Ca$_2$MnO$_4$ (I4/mmm); r2SCAN; enthalpy of formation: -2.8 eV atom⁻¹
SnS$_2$ (Fdd2); HSE06+D3; calculated lowest direct bandgap: 3.25 eV; calculated fundamental gap including spin–orbit effects: 3.24 eV; calculated density: 3.48 g/cc; formation energy ΔE$_{cp}$ relative to the most competing phases: 141 meV per atom [experiment: SnS2 (CdI2 type, P-3m1): smallest direct gap 2.88 eV (single crystal, forbidden direct transitions, optical absorption); SnS2 (P-3m1): band gap 2.21 eV (single crystal, grown by chemical vapor transport); SnS2 (hexagonal, P-3m1): density 4.5 g/cm³]